Ca adatom on free-standing graphene with a 21.8° tilt grain boundary of pentagon-heptagon pairs / r2SCAN+rVV10 (remark: not checked against measurements) / barrier to pass through the sheet from where it lands 9.92 eV
NiAl (nickel monoaluminide) in Pm-3m, indium dopant on an aluminum site (In_Al) / LAK + defect scattering theory (remark: not checked against measurements) / residual resistivity in the dilute limit 0.390 μΩ cm per at.%
InGaZnO4 with an amorphous structure, Ga atom (bonded to 4 O; to 5 O without the defect; 2.29 Å from the defect) at an O vacancy (charge +2; the missing O was bonded to 1 In, 1 Ga and 1 Zn; nearest metals In at 2.1 Å, Ga at 2.3 Å, Zn at 2.4 Å, In at 3.0 Å and In at 3.4 Å) / HSE06 on r2SCAN geometries (remark: such values missed their lab check; a learned potential made the glass) / quadrupole coupling C_Q of ⁷¹Ga 27.6 MHz
Sb_6 on low-temperature (α) cristobalite SiO2(101), 4.9 F·nm⁻², before reaction with the surface / PBEsol (remark: the same calculation in r2SCAN+rVV10 missed its lab check; the flat form isn't level) / energy of the heaped or upright form less the flat-lying form -2.00 eV
solid In(C5H7O3)3 (C5H7O3 has SMILES COC(=O)C=C(C)[O-]), molecular crystal, space group P-1, 2 formula units per primitive cell, hypothetical packing copied from the Al analogue / PBE0-D4//rev-vdW-DF2 (remark: the same calculation in rev-vdW-DF2 missed its lab check on differences between like compounds) / static sublimation energy (no vibrations) 129.2 kJ/mol / sublimation enthalpy at 298 K (estimated as the static energy minus 2RT) 124.2 kJ/mol / D4 dispersion part of the static sublimation energy 135.0 kJ/mol
vacancy on the O sublattice at the 180° ferroelectric domain wall on (100) in polar orthorhombic (Pca2₁) HfO2, tetragonal mode preserved across the wall, polar layers in registry, charge state 0, defect at (0.25, 0.25, 0.25) in the nonpolar parent cell, 4-fold coordinated O site, one defect per 51 Å² of wall / PBEsol on r2SCAN+rVV10 geometries (remark: not checked against measurements) / size of its energy difference between the two domains 0.003 eV
gas-phase dissociative electron attachment e⁻ + SiH3(Me-amd) → SiH3⁻ + Me-amd, Me-amd: N,N'-dimethylacetamidinato / ωB97M-V//ωB97X-D3(BJ) (remark: not checked against measurements) / thermochemical threshold energy at 0 K 2.50 eV
TaC (tantalum monocarbide) in Fm-3m, interstitial titanium (Ti_i) / r2SCAN / Bader charge of Ti 1.19 e / magnetic moment of Ti 0.0 μB / relaxation volume 22.6 Å³ / shortest Ti-C distance 1.97 Å / shortest Ti-Ta distance 2.38 Å